Calculated properties

formula, case, method, result
the gas-phase silylation Co(EtCp)2 + SiH4 → Co(EtCp)(SiH3) + EtCpH, EtCpH: 1-ethylcyclopentadiene, ωB97X-D3(BJ), "Co–C bond distance (reacting bond, first reactant) 2.08 Å; MBO(Co–C) for the reacting bond in the first reactant 2.16; Co Hirshfeld charge (first reactant) 0.11 e; r(H-Si) for the reacting bond of reactant 2 1.48 Å; Mayer bond order (MBO) of the reactive H–Si bond in the second reactant 0.96"
the product complex of the gas-phase protolysis Co(EtCp)2 + HCl → Co(EtCp)Cl + EtCpH, doublet; EtCpH: 1-ethylcyclopentadiene, ωB97X-D3(BJ), Co–C distance (bond broken in the reaction) 2.12 Å; Mayer bond order (MBO) of the Co–C bond cleaved during the reaction 0.98; H–Cl distance (bond broken in the reaction) 2.82 Å; Mayer bond order (MBO) of the H–Cl bond cleaved during the reaction 0.00; r(Co–Cl) for the bond made in the reaction 2.18 Å; Co-Cl MBO (bond formed on reaction) 0.87
gaseous Co(CO)(NO)(PMe3)⁻, "doublet, anion of: carbonyl(nitrosyl)(trimethylphosphine)cobalt", ωB97X-D3(BJ), centre-to-ligand Co–C distance 1.746 Å; Co–N separation 1.712 Å; Co–P separation 2.120 Å; ∠C–Co–N 142 degrees; ∠C–Co–P 96 degrees; ∠N–Co–P 121 degrees